Simulation summary

According to TM, hexagonal Pd2 Pt1 Sc3 Sn3 [No. 174] (remark: doubtful: it includes the strain energy of another functional's geometry) has an E_f of -1.0 eV per atom.

At the mBEEF level, U2ReAl3 [P63/mmc] (remark: doubtful) shows an E_f of -0.1 eV per atom.

At the r2SCAN level, triclinic Cl2 N3 S1 Se1 V1 [No. 2] (remark: doubtful: it includes the strain energy of another functional's geometry) shows an E_f of -0.3 eV per atom.

According to PET-OMAD-S (machine-learned potential), tetragonal Nb2 Si2 Ta1 [No. 127] has an E_f of -0.7 eV per atom.

According to MS-B86bl, cubic Co1 Rh1 Sn1 Zn1 [No. 216] (remark: doubtful: it includes the strain energy of another functional's geometry) has an E_f of -0.3 eV per atom.

At the HSE06 level, orthorhombic Ge1 Hf1 Si2 Ti1 V1 [No. 59] shows an E_f of -0.4 eV per atom.

According to r2SCAN+D3(BJ), Hf2Pt3S7Se3 [Cm] has an E_f of -0.9 eV per atom.

At the rev-vdW-DF2 level, Sc2CF2 [R-3m] shows an E_f of -2.6 eV per atom.